Simulation summary

Task: estimate the DFT-LDA result for Sr2OTe (P4/nmm) (at a pressure of 8 GPa).
Answer: m_h* (harmonic average over directions) 0.545 m0 and median energy of optical transitions 5.628 eV

Q: What does MS-PBEl give for LaPdAl intermetallic (P-6m2)?
A: The density of states within about 0.2 eV of the Fermi energy is 0.821 states/eV per atom and the ⟨v_F⟩ is 4.357 10⁵ m/s.

Q: What does HSE give for Sn2SeS3 (Pmc21)?
A: The density of states within about 0.4 eV of the Fermi energy is 0.035 states/eV per atom.

Task: estimate the r²SCAN result for BaSbAs2 (C2/m) (at a pressure of 2 GPa).
Answer: longest center-to-vertex distance in the As coordination polyhedron 2.636 Å and volumetric strain -4.899 %

Q: What does HSE give for RuNi4Al5 intermetallic (P3m1) (at a pressure of 2 GPa)?
A: The calculated electronic band gap is 0.0 eV.

Task: estimate the PBEsol+DMFT result for MnCoFe2 (P4/mmm) (-0.75% uniaxial strain along [001]).
Answer: highest long-lived on-site d-electron moment in the paramagnetic (PM) phase 1.773 μ_B and max. instantaneous d moment 2.521 μ_B

Task: estimate the r2SCAN+D3(BJ) result for AuS (gold monosulfide) (C2/m).
Answer: atomic volume 22 A^3/atom

Task: estimate the r²SCAN result for Ba4ZnAg2Al intermetallic (Pmm2) (Pmm2 ordered phase, 50% dissimilar pairs).
Answer: density of states within about 0.4 eV of the Fermi energy 0.902 states/eV per atom

Q: What does r²SCAN give for MoCrW intermetallic (P-4m2) (using the TaCrW cell parameters)?
A: The calculated electronic band gap is 0.0 eV.

Task: estimate the r²SCAN result for fergusonite dysprosium orthoniobate.
Answer: maximum local spin moment 4.926 μ_B

As measured, FeGe2 (I4/mcm) has an ordered moment of 1 μB (for Fe, 4.2 K, approximate).
Task: estimate the AM05 result for FeGe2 (P4/mmm) (spins alternating (110) planes).
Answer: density of states within about 0.4 eV of the Fermi energy 0.585 states/eV per atom and maximum local spin moment 0.000 μ_B

Task: estimate the HSE result for Zr3VIn2C2 (P3m1).
Answer: compression modulus 132 GPa

Q: What does GGA-PBEsol give for In3Al2P3As2 (Cm)?
A: The calculated electronic band gap is 1.0 eV.

Q: What does HSE12 give for Hf2ZnAl intermetallic (Pmmm)?
A: The density of states within about 0.2 eV of the Fermi energy is 0.502 states/eV per atom, the ⟨v_F⟩ is 4.087 10⁵ m/s, the G_Hill is 51.84 GPa, the modulus of elasticity (Hill average) is 134.7 GPa, the ν_VRH is 0.299 and the polycrystalline P-wave velocity is 4.233 km s⁻¹.

Task: estimate the GGA-PBEsol result for CuVO3 (Im-3) (-0.8% biaxial strain in the (111) plane).
Answer: atomic volume 9 A^3/atom

Q: What does DFT-LDA give for the nickel tin antimonide Ni4Sn3Sb (C2/m)?
A: The density of states within about 0.4 eV of the Fermi energy is 0.494 states/eV per atom.

Q: What does PET-OMat-S (machine-learned potential) give for CaGeSe2 (Fd-3m)?
A: The compression modulus is 53 GPa.

Q: What does DD-PBE0 give for C4H5NO4Se (P-1) (+2.4% uniaxial strain along [010], other dimensions held)?
A: The calculated E_g (direct) is 5.721 eV.

Measurements on Ga2S3 (α) at ambient pressure find a density of 3.65 g/cm³.
Q: What does r2SCAN+D3(BJ) give for Ga2S3 (digallium trisulfide) (R-3m) (at a pressure of 4.5 GPa)?
A: The unit-cell parameter a is 3.477 Å, the length of lattice vector c is 24.81 Å, the mass density is 4.519 g/cm3, the ⟨d_NN⟩ is 2.366 Å, the minimum first-shell coordination distance d_min of Ga is 2.306 Å and the longest center-to-vertex distance in the Ga coordination polyhedron is 2.306 Å.

Q: What does GGA-PBEsol give for B1 scandium(III) nitride (biaxially strained by -0.5% in the (001) plane)?
A: The lowest optical-branch frequency at the BZ center (negative for an imaginary mode) is 292.5 1/cm.

Q: What does AM05 give for PtAg3Cu4 (Pmm2) (-0.75% biaxial strain in the (010) plane)?
A: The density of states within about 0.2 eV of the Fermi energy is 0.247 states/eV per atom.

Task: estimate the HSE result for MgVPO6 (Cm).
Answer: calculated E_g (direct) 3.983 eV and m_h* (harmonic average over directions) 5.404 m0

Task: estimate the r²SCAN result for SrBa3Au4 intermetallic (P3m1) (using the SrCa3Au4 cell parameters).
Answer: compression modulus 27 GPa

Q: What does GGA-PBEsol give for In7P4As3 (R3m) (R3m ordered phase, 14% dissimilar pairs)?
A: The atomic volume is 27 A^3/atom.